With hybrid DFT (HSE06), we obtain for Cd<sub>2</sub>Ge<sub>2</sub>AsP<sub>2</sub>Sb (C2, #5) (remark: doubtful: it includes the strain energy of another functional's geometry) a heat of formation of -0.09 eV per atom.